Computed values

## Ru(0001) (clean surface), surface Ru atom (bonded to 9 Ru, and to Al of the adsorbate; level with the adsorbate-free surface's top heavy atom) beside the adsorbed product of the step AlMe3 → AlMe2* + Me*, coverage 0.99 per nm²
PBEsol ΔSCF on r2SCAN+rVV10 geometries results
remark: its lab check passed, but had no case like this; the product may have lower forms
Ru 3d5/2 core-electron binding energy (CEBE) from EF on a scale anchored to one measured line: 279.54 eV
ΔBE(Ru 3d5/2) vs. the substrate peak: -0.45 eV